Computed values

Q: What does HSE06 ΔSCF on r2SCAN geometries give for Mg on Zn's site next to Sn on In's site in InGaZnO4 in P2/m (Ga and Zn ordered in rows, charge +1, on the In site with 6 O at 2.17 to 2.23 Å, atom: Sn with 6 O at 2.08 to 2.13 Å, part of the defect) (remark: such values missed their lab check, which had only other elements)?
A: The core-level Sn 3d binding-energy shift (relative to Sn on Ga's site at charge +1) is -0.31 eV.

Q: What does PBEsol ΔSCF on r2SCAN geometries give for the Sn_Ga–O_N center in wurtzite GaN in No. 186 (charge 0, atom: Sn with 3 N at 2.14 Å and 1 O at 2.70 Å, part of the defect) (remark: such values missed their lab check, which had only other elements)?
A: The core-level Sn 3d binding-energy shift (relative to Sn on Ga's site at charge +1) is -1.63 eV.

Q: What does HSE06 ΔSCF on r2SCAN geometries give for a Bi_Sn center in rutile SnO₂ in No. 136 (charge -1, atom: Sn with 6 O at 2.01 to 2.09 Å, 3.3 Å from the defect) (remark: such values missed their lab check, which had only other elements)?
A: The core-level Sn 3d binding-energy shift (relative to the perfect crystal) is -0.59 eV.